Simulation summary

1. O vacancy with added H near the amorphous SiO$_2$/amorphous InGaZnO$_4$ interface (model 2), 1.7 Å deep in a-SiO$_2$, measured from interface 1: HSE (remark: one site in one model; includes a wider rearrangement of the stack; its depth differs with its charge; not checked against measurements) binding energy (positive if bound) relative to a free H atom (Fermi level at the CBM of amorphous InGaZnO4) 2.92 eV